{"compound": "As1 O3 Sc1(11-20)", "space_group": "R3m", "method": "r²SCAN", "surface energy σ [J/m^2]": 1.1}
{"compound": "Al3 Nd1 Pt1(100)", "space_group": "I4mm", "method": "r2SCAN+rVV10", "surface energy σ [J/m^2]": 1.7}
{"compound": "Ag1 F12 Ta2(101)", "space_group": "P-1", "method": "r2SCAN+rVV10", "surface energy σ [J/m^2]": 0.2}
{"compound": "Ca1 In2 Ni1(170)", "space_group": "Cmcm", "system": "non-spin-polarized", "method": "r²SCAN", "surface energy σ [J/m^2]": 0.8}
{"compound": "Ge1 Ni1 Ti1(013)", "space_group": "Pnma", "system": "non-spin-polarized", "method": "r²SCAN", "surface energy σ [J/m^2]": 2.1}
{"compound": "RuB4", "space_group": "Pmmn", "system": "(120) surface", "method": "r²SCAN", "surface energy σ [J/m^2]": 2.4}
{"compound": "O2 Pa1(111)", "space_group": "Fm-3m", "method": "r²SCAN", "surface energy σ [J/m^2]": 1.1}
{"compound": "Ag1 Bi3 Hf5(11-22)", "space_group": "P63/mcm", "method": "r²SCAN", "surface energy σ [J/m^2]": 1.2}
{"compound": "Hf1 Rh3 Zr2(10-13)", "space_group": "P-3m1", "method": "r²SCAN", "surface energy σ [J/m^2]": 1.6}
{"compound": "Cu1 Rb1 S3 Zr1(110)", "space_group": "Cmcm", "method": "r²SCAN", "surface energy σ [J/m^2]": 0.5}
{"compound": "Ge1 Hf3 O8(105)", "space_group": "I-42m", "method": "r2SCAN+rVV10", "surface energy σ [J/m^2]": 1.9}
{"compound": "CsClO3", "space_group": "R3m", "system": "(11-20) surface", "method": "r²SCAN", "surface energy σ [J/m^2]": 0.2}